| Crystal | Space group | Method | Result |
|---|---|---|---|
| ThSnSe | P4/nmm | GGA-PBEsol | phonon-limited resistivity at 300 K along the best direction 8.20 μΩ cm; ratio of the highest to the lowest resistivity by direction 14.43; phonon-limited resistivity at 77 K by Ziman's formula 2.09 μΩ cm; rise of the phonon-limited resistivity with temperature at 300 K 0.35 % per K; Drude lifetime of the electrons at 300 K 21.0 fs; plasma energy in PBEsol 4.43 eV |
| Ba<sub>2</sub>Hg | I4/mmm | r²SCAN | phonon-limited resistivity at 300 K along the best direction 36.88 μΩ cm |
| LiAl2 | I4/mmm | GGA-PBEsol | phonon-limited resistivity at 300 K along the best direction 5.91 μΩ cm; ratio of the highest to the lowest resistivity by direction 2.44; phonon-limited resistivity at 77 K by Ziman's formula 0.77 μΩ cm; rise of the phonon-limited resistivity with temperature at 300 K 0.39 % per K; Drude lifetime of the electrons at 300 K 11.3 fs; plasma energy in PBEsol 7.67 eV |
| LiPt2Cu | R-3m | r²SCAN | phonon-limited resistivity at 300 K along the best direction 3.46 μΩ cm; ratio of the highest to the lowest resistivity by direction 4.80; phonon-limited resistivity at 77 K by Ziman's formula in r2SCAN 0.79 μΩ cm; rise of the phonon-limited resistivity with temperature at 300 K in r2SCAN 0.359 % per K; Drude lifetime of the electrons at 300 K in r2SCAN 22.5 fs; plasma energy in r2SCAN 6.79 eV |
| LaScCd<sub>2</sub>In<sub>2</sub> | P3m1 | GGA-PBEsol | phonon-limited resistivity at 300 K along the best direction 26.23 μΩ cm; ratio of the highest to the lowest resistivity by direction 3.20; phonon-limited resistivity at 77 K by Ziman's formula 6.79 μΩ cm; rise of the phonon-limited resistivity with temperature at 300 K 0.35 % per K; Drude lifetime of the electrons at 300 K 32.5 fs; plasma energy in PBEsol 2.10 eV |
| inverse Heusler Fe<sub>2</sub>NiSi | - | GGA-PBEsol | phonon-limited resistivity at 300 K along the best direction 10.67 μΩ cm; mean spin polarisation of a current that phonons alone scatter 84 %; size of the mean spin polarisation of a current that phonons alone scatter 84 %; largest spin polarisation along any direction of a current that phonons alone scatter 84 % |
| molybdenum phosphide | P-6m2 | GGA-PBEsol | phonon-limited resistivity at 300 K along the best direction 8.30 μΩ cm; ratio of the highest to the lowest resistivity by direction 1.39; resistivity at 300 K of a square wire 8 nm wide 16.4 μΩ cm |
| LiYCu2Al2 | Cmmm | r²SCAN | phonon-limited resistivity at 300 K along the best direction 13.51 μΩ cm; ratio of the highest to the lowest resistivity by direction 2.00; phonon-limited resistivity at 77 K by Ziman's formula in r2SCAN 2.74 μΩ cm; rise of the phonon-limited resistivity with temperature at 300 K in r2SCAN 0.373 % per K; Drude lifetime of the electrons at 300 K in r2SCAN 10.7 fs; plasma energy in r2SCAN 4.96 eV |
| Ca2Zn2I | P63/mmc | GGA-PBEsol | phonon-limited resistivity at 300 K along the best direction 20.86 μΩ cm; ratio of the highest to the lowest resistivity by direction 19.29; phonon-limited resistivity at 77 K by Ziman's formula 5.64 μΩ cm; rise of the phonon-limited resistivity with temperature at 300 K 0.35 % per K; Drude lifetime of the electrons at 300 K 12.4 fs; plasma energy in PBEsol 3.59 eV |
| Li2MgZn | F-43m | GGA-PBEsol | phonon-limited resistivity at 300 K along the best direction 9.13 μΩ cm; ratio of the highest to the lowest resistivity by direction 1.00; phonon-limited resistivity at 77 K by Ziman's formula 1.39 μΩ cm; rise of the phonon-limited resistivity with temperature at 300 K 0.37 % per K; Drude lifetime of the electrons at 300 K 10.6 fs; plasma energy in PBEsol 7.11 eV |
| Ti<sub>6</sub>H | P-31m | r²SCAN | phonon-limited resistivity at 300 K along the best direction 91.78 μΩ cm |
| NaHg<sub>2</sub> | P6/mmm | r²SCAN | phonon-limited resistivity at 300 K along the best direction 19.74 μΩ cm; ratio of the highest to the lowest resistivity by direction 1.25; phonon-limited resistivity at 77 K by Ziman's formula in r2SCAN 5.62 μΩ cm; rise of the phonon-limited resistivity with temperature at 300 K in r2SCAN 0.34 % per K; Drude lifetime of the electrons at 300 K in r2SCAN 5.1 fs; plasma energy in r2SCAN 6.49 eV |